DFT results

CsCl-type AgF by HSE06 with spin-orbit coupling => signed inversion gap at the HSE06 level (positive if normal, negative if inverted) 2.04 eV, HSE06+SOC band gap 1.18 eV, topological bandgap Eg,topo (HSE06) 0.00 eV
α-CuInSe2 by HSE06 with spin-orbit coupling => signed inversion gap at the HSE06 level (positive if normal, negative if inverted) 0.71 eV, HSE06+SOC band gap 0.70 eV, topological bandgap Eg,topo (HSE06) 0.00 eV
LiSnP [R-3m] by HSE06 with spin-orbit coupling => signed inversion gap at the HSE06 level (positive if normal, negative if inverted) 0.15 eV, HSE06+SOC band gap 0.00 eV, topological bandgap Eg,topo (HSE06) 0.00 eV